Simulation summary

compound, symmetry, method, remark, mixing energy relative to ScIr₃B₂ and ScCo₃B₂ in the P6/mmm structure [meV atom⁻¹]
Sc₂Co₃Ir₃B₄, "Cmmm, #65", PET-OMat-S (machine-learned potential), doubtful: the cell and its end members may not have kept one structure, 11.26